{"formula": "β-Si₃N₄(0001) terminated with 6.0 Cl/nm² and 6.0 NH/nm²", "case": "reaction MoCl5 → MoCl4(Cl)* + Cl* (in which the surface's Si-Cl bond parts, with what it took from the surface in brackets), 1.50 nm² cell", "xc": "r2SCAN+rVV10", "atoms-in-molecules (AIM) charge of the reacting Si atom at the transition state [e]": 3.00, "atoms-in-molecules (AIM) charge of the reacting Mo atom at the transition state [e]": 2.11}
{"formula": "OH-terminated a-MoO₃ (4.1 OH/nm²) as a model for molybdenum native oxide", "case": "reaction O-[C4H12NSi]* + MoO2Cl2 → O-MoOCl2(O[C4H12NSi])* at a full inhibitor layer of bis(dimethylamino)dimethylsilane (bound by SiMe2(NMe2)2 + H* → SiC4H12N* + C2H7N; 2.0 per nm²), 1.46 nm² cell", "xc": "r2SCAN+rVV10", "remark": "one patch of a glass that a learned potential made", "atoms-in-molecules (AIM) charge of the reacting Si atom at the transition state [e]": 3.08, "atoms-in-molecules (AIM) charge of the reacting Mo atom at the transition state [e]": 2.53}
{"formula": "α-cristobalite SiO₂(101) (Si-H coverage 4.9 nm⁻²)", "case": "reaction Si-H* + Hf(NEtMe)4 → Si-Hf(NEtMe)3* + HNEtMe (Hf(NEtMe)4 = tetrakis(ethylmethylamido)hafnium), 1.63 nm² cell", "xc": "r2SCAN+rVV10", "atoms-in-molecules (AIM) charge of the reacting Si atom at the transition state [e]": 2.07, "atoms-in-molecules (AIM) charge of the reacting H atom at the transition state [e]": 0.29, "atoms-in-molecules (AIM) charge of the reacting Hf atom at the transition state [e]": 2.38, "atoms-in-molecules (AIM) charge of the reacting N atom at the transition state [e]": -1.22}
{"formula": "non-crystalline HfO₂ with 6.7 surface OH groups per square nanometer", "case": "reaction O-[C3H9Si]* + Hf(NO3)4 → O-Hf(NO3)3* + [C3H9Si]NO3 at a full inhibitor layer of (dimethylamino)trimethylsilane (bound by SiMe3(NMe2) + H* → SiC3H9* + C2H7N; 2.5 per nm²), less one molecule per cell,, 1.19 nm² cell", "xc": "r2SCAN+rVV10", "remark": "one patch of a glass that a learned potential made", "atoms-in-molecules (AIM) charge of the reacting Si atom at the transition state [e]": 2.97, "atoms-in-molecules (AIM) charge of the reacting Hf atom at the transition state [e]": 2.71}
{"formula": "clean Cu(110) surface", "case": "reaction C5H14NSi* → CH2* + C4H12NSi* at a full inhibitor layer of (dimethylamino)trimethylsilane (bound by SiMe3(NMe2) → SiC5H14N* + ½ H2; 1.9 per nm²), 1.08 nm² cell", "xc": "r2SCAN+rVV10", "remark": "the saddle may be that of another motion", "atoms-in-molecules (AIM) charge of the reacting Si atom at the transition state [e]": 2.12, "atoms-in-molecules (AIM) charge of the reacting C atom at the transition state [e]": -0.56, "atoms-in-molecules (AIM) charge of the reacting N atom at the transition state [e]": -1.39}
{"formula": "clean Ru(0001) surface", "case": "reaction C6H18NSi2* → CH2* + C5H16NSi2* at a full inhibitor layer of hexamethyldisilazane (bound by SiMe3(NHSiMe3) → Si2C6H18N* + ½ H2; 1.9 per nm²), 1.57 nm² cell", "xc": "r2SCAN+rVV10", "atoms-in-molecules (AIM) charge of the reacting Si atom at the transition state [e]": 2.74, "atoms-in-molecules (AIM) charge of the reacting C atom at the transition state [e]": -0.95, "atoms-in-molecules (AIM) charge of the reacting N atom at the transition state [e]": -1.87}
{"formula": "bare W(110)", "case": "reaction Si2Cl6 → Si(SiCl3)Cl2* + Cl* at a full inhibitor layer of aniline (bound by aniline → C6H6N* + ½ H2; 2.7 per nm²), less one molecule per cell,, 1.48 nm² cell", "xc": "r2SCAN+rVV10", "remark": "other bonds change too", "atoms-in-molecules (AIM) charge of the reacting Si atom at the transition state [e]": 0.51, "atoms-in-molecules (AIM) charge of the reacting Cl atom at the transition state [e]": -0.63}